At the r2SCAN+rVV10 level, C₁₀H₉N₃O₄ (P1̄) shows an electrons per atom (filled shells, N 2p) of 3.0 and a band centre from the valence band top (filled shells, N 2p) of -6.33 eV.